* C16H18NPS2 in P-1: r²SCAN+rVV10 theoretical least direct gap 2.68 eV
* orthorhombic CuPd₃Zn₂ in Cmmm, #65: r²SCAN resistivity times mean free path along worst axis 15.9 ×10⁻¹⁶ Ω m²
* triclinic C₁₁H₈FNO in P1̄, #2: r²SCAN+rVV10 field gradient Vzz (O) -15.9 ×10²¹ V/m², field gradient's asymmetry (O) 0.11, quadrupole coupling size (O) 9.81 MHz, highest NQR line (O) 2.94 MHz, field gradient Vzz (N) -3.99 ×10²¹ V/m², field gradient's asymmetry (N) 0.53
* CsTlBeBr4 in P21/m: r²SCAN+rVV10 shifted to the HSE06 gap refractive index at long wavelengths 1.90, electronic permittivity 3.61, refractive index at 589 nm 1.95, birefringence at long wavelengths 0.045, birefringence at 589 nm 0.053, Abbe number 26
* ZrCuZn in Immm: r²SCAN interband ε2 (0.5 eV) 41, interband ε2 (0.75 eV) 36, interband ε2 (1 eV) 34, interband ε2 (1.25 eV) 34, interband ε2 (1.5 eV) 37, interband ε2 (2 eV) 33
* monoclinic Ge₂IrLa₂ in C2/m, #12: r²SCAN states at Fermi level with spin-orbit coupling 0.62 per eV per atom
* triclinic C₂₄H₃₆N₂NiO₈ in P1, #1: r²SCAN+rVV10 electron mass (along a) 27 m_e
* cubic AgScZn₄ in F4̄3m, #216: r²SCAN field gradient Vzz (Sc) 0.00 ×10²¹ V/m², field gradient Vzz (Ag) 0.00 ×10²¹ V/m², field gradient Vzz (Zn) -1.53 ×10²¹ V/m², field gradient's asymmetry (Zn) 0.00, quadrupole coupling size (Zn) 4.52 MHz, highest NQR line (Zn) 1.36 MHz
* Sr6PdZn5 in Cmmm: r²SCAN permittivity at 633 nm (ε1) -3.8, permittivity at 633 nm (ε2) 7.4
* rhombohedral CmBr₂F in R3m, #160: r²SCAN+rVV10 volume 25.2 Å³ per atom
* monoclinic AlAu₆Sn in C2/m, #12: r²SCAN unscreened plasma energy of free electrons 6.33 eV, least unscreened plasma energy over polarisations 6.05 eV, plasmonic quality −ε1/ε2 at 633 nm 0.86, sunlight absorbed by an opaque piece 26 %, daylight through a 10 nm film 24 %, width of hyperbolic range 0.00 eV
* monoclinic GaLaTe₂ in P2₁/m, #11: r²SCAN+rVV10 electrons per atom (filled shells, La 5d) 2.0, electrons per atom (filled shells, La 4f) 0.2, band centre from the valence band top (filled shells, La 4f) -1.31 eV, electrons per atom (filled shells, Ga 4s) 1.5, band centre from the valence band top (filled shells, Ga 4s) -4.71 eV, electrons per atom (filled shells, Ga 4p) 1.6
* orthorhombic Rb₂Te₂ in Pbam, #55: r²SCAN+rVV10 mean Bader charge (Rb) 0.77 e, mean Bader charge (Te) -0.77 e
* orthorhombic Am₂K₂O₁₀Ti₃ in Fmm2, #42: r²SCAN other spins edge below the valence band top 1.47 eV, other spins edge above the conduction band bottom 1.12 eV
* tetragonal Cu₂Ge₄HfTa in P4mm, #99: r²SCAN states at the Fermi level 0.17 per eV per atom
* LiCeIn2Cl6 in C2/m: HSE sizes of the largest moments within atomic spheres (Ce) 0.98 μB
* monoclinic Br₈Mn₃Na in C2/m, #12: HSE theoretical gap of one spin 4.13 eV
* monoclinic SbSc₆Se₃Si₂ in C2/m, #12: r²SCAN formation energy -1.38 eV per atom
* tetragonal Ir₂Si₂Tb in I4/mmm, #139: r²SCAN interband ε2 (0.5 eV) 22, interband ε2 (0.75 eV) 24, interband ε2 (1 eV) 24, interband ε2 (1.25 eV) 27, interband ε2 (1.5 eV) 17, interband ε2 (2 eV) 15
* TiNb3 in P4/mmm: r²SCAN colour CIELAB (L*) 77, colour CIELAB (a*) 5, colour CIELAB (b*) -1, colour CIELAB (C*) 5
* tetragonal Co₃Ga₁₆Y₄ in P4/mmm, #123: r²SCAN (remark: metallic, and in good metals electrons carry most of the heat) electronic thermal conductivity by Wiedemann Franz at 300 K 28 W/(m K), bulk over shear modulus 1.48, longitudinal sound speed 5.15 km/s, transverse sound speed 3.07 km/s, mean sound speed 3.40 km/s, Debye temperature 392 K, minimum lattice thermal conductivity 0.95 W/(m K)
* tetragonal ordered MgHf₀.₅Zr₀.₅Rh₂ in P4/mmm, #123: r²SCAN (remark: metallic, and in good metals electrons carry most of the heat) electronic thermal conductivity by Wiedemann Franz at 300 K 60 W/(m K), bulk over shear modulus 2.24, longitudinal sound speed 5.31 km/s, transverse sound speed 2.81 km/s, mean sound speed 3.14 km/s, Debye temperature 371 K, minimum lattice thermal conductivity 0.96 W/(m K)
* orthorhombic Co₃GaNd₃ in Cmcm, #63: r²SCAN mean Bader basin volume (Nd) 22.3 Å³, mean Bader basin volume (Co) 19.3 Å³, mean Bader basin volume (Ga) 21.3 Å³
* pyroxene-type FeGeO₃: r²SCAN+U elastic constant (C44) 63.4 GPa, elastic constant (C55) 52.0 GPa, elastic constant (C66) 42.6 GPa, elastic constant (C15) 24.5 GPa, elastic constant (C25) 22.0 GPa, elastic constant (C35) 20.5 GPa
* monoclinic Ca₂InIr₂ in C2/c, #15: r²SCAN mean Bader basin volume (Ca) 14.0 Å³, mean Bader basin volume (Ir) 30.1 Å³, mean Bader basin volume (In) 23.8 Å³
* monoclinic Cu₂Mn₃O₈ in C2/m, #12: r²SCAN+U energy above hull 12 meV/atom, density 5.32 g/cm³; vs measured: density 5.23 g/cm³ (monoclinic, single crystal, directly measured density, not X-ray)
* monoclinic C₁₀H₁₄N₂O₄Se in P2₁, #4: r²SCAN+rVV10 electrons per atom (filled shells, N 2p) 3.1, band centre from the valence band top (filled shells, N 2p) -5.66 eV, electrons per atom (filled shells, Se 4p) 4.0, band centre from the valence band top (filled shells, Se 4p) -1.64 eV
* hexagonal CuLaNi₄ in P6̄m2, #187: r²SCAN permittivity at 633 nm (ε1) -7.9, permittivity at 633 nm (ε2) 24
* orthorhombic AgIrLa₂Mg₄ in Amm2, #38: r²SCAN field gradient Vzz (Ag) 11.6 ×10²¹ V/m², field gradient's asymmetry (Ag) 0.62
* La2MgAg4Zn3 in P-4m2: r²SCAN nearest neighbours (Ag–Zn) 2.62 Å, nearest neighbours (Mg–Ag) 2.73 Å, nearest neighbours (La–Zn) 3.29 Å
* triclinic BaNbO₆SrY in P1̄, #2: r²SCAN shifted to the HSE06 gap refractive index at long wavelengths 2.03, electronic permittivity 4.13, refractive index at 589 nm 2.08, birefringence at long wavelengths 0.016, birefringence at 589 nm 0.017, Abbe number 31
* monoclinic ClRbTe₂Th in P2₁/m, #11: r²SCAN+rVV10 energy above hull 29 meV/atom, cohesive energy 4.45 eV/atom, density 5.03 g/cm³, formation energy with spin-orbit coupling -1.744 eV/atom